PBEsol predicts that a Pb4SSe2Te(100) slab [C2/m, no. 12] (7.1 Å film) has a nearest-neighbor distance averaged over all atoms of 2.836 Å, a height difference between the highest and lowest nuclei in the film of 6.559 Å and a separation of the closest pair of atoms of 2.663 Å. PBE predicts that a ZrGeTe(100) slab [P4/nmm, no. 129] (7.7 Å film) has a nearest-neighbor distance averaged over all atoms of 2.819 Å, a height difference between the highest and lowest nuclei in the film of 6.332 Å and a separation of the closest pair of atoms of 2.672 Å. PBEsol gives a GaAl2As2Sb(11-20) slab [P3m1, no. 156] (6.2 Å film) a nearest-neighbor distance averaged over all atoms of 2.488 Å, a height difference between the highest and lowest nuclei in the film of 4.965 Å and a separation of the closest pair of atoms of 2.436 Å. PBEsol gives the (100) surface of C54 TiSi2 [Fddd] (7.1 Å film) a nearest-neighbor distance averaged over all atoms of 2.450 Å, a height difference between the highest and lowest nuclei in the film of 5.888 Å and a separation of the closest pair of atoms of 2.396 Å. PBEsol gives the (0001) surface of Cu2Al3 [P-3m1] (5.0 Å film) a nearest-neighbor distance averaged over all atoms of 2.486 Å, a height difference between the highest and lowest nuclei in the film of 3.338 Å and a separation of the closest pair of atoms of 2.472 Å. PBE predicts that a slab model of the (001) surface of mercury (about 8 Å thick, with In for the outermost Hg) has a nearest-neighbor distance averaged over all atoms of 3.182 Å, a geometric thickness (center to center of the outermost atoms) of 5.143 Å and a dNN between a substituted site and the rest of the film of 3.182 Å. PBEsol gives the (11-20) surface of RuRh [R-3m] (5.3 Å film) a nearest-neighbor distance averaged over all atoms of 2.530 Å, a height difference between the highest and lowest nuclei in the film of 3.788 Å and a separation of the closest pair of atoms of 2.520 Å. PBEsol predicts that a Ni3In2Bi2(001) slab [C2/m, no. 12] (15.4 Å film) has a nearest-neighbor distance averaged over all atoms of 2.588 Å, a height difference between the highest and lowest nuclei in the film of 13.14 Å and a separation of the closest pair of atoms of 2.563 Å. PBEsol gives a (001) film of Cu (about 11 Å thick, with Ni for the outermost Cu) a nearest-neighbor distance averaged over all atoms of 2.475 Å, a geometric thickness (center to center of the outermost atoms) of 8.700 Å and a dNN between a substituted site and the rest of the film of 2.453 Å. r²SCAN predicts that a Ga4AlAs5(100) slab [Imm2, no. 44] (4.0 Å film) has a nearest-neighbor distance averaged over all atoms of 2.388 Å, a height difference between the highest and lowest nuclei in the film of 2.479 Å and a separation of the closest pair of atoms of 2.385 Å. PBEsol predicts that a GeSiO4(110) slab [I41md, no. 109] (6.5 Å film) has a nearest-neighbor distance averaged over all atoms of 1.764 Å, a height difference between the highest and lowest nuclei in the film of 6.189 Å and a separation of the closest pair of atoms of 1.704 Å. PBE gives the (10-10) surface of K3P [P63/mmc] (9.9 Å film) a nearest-neighbor distance averaged over all atoms of 3.129 Å, a height difference between the highest and lowest nuclei in the film of 10.69 Å and a separation of the closest pair of atoms of 2.959 Å.